Task: estimate the r2SCAN result for Cr2Pd3Pt3 (No. 69) ((010)-layered antiferromagnetic order) (remark: doubtful: it includes the strain energy of another functional's geometry).
Answer: energy difference ΔE relative to the ferromagnetically initialised solution 37.31 meV per Cr atom